compound & space group & case & method & remark & result \\
\hline
PbZrO3 & P4mm & - & r2SCAN & doubtful & hole mass (harmonic mean over directions) 0.606 m_e \\
AuCl3 & P2_1/c, monoclinic & +2.25% biaxial strain in the (001) plane & rMS-RPBEl & - & theoretical band gap 1.53 eV \\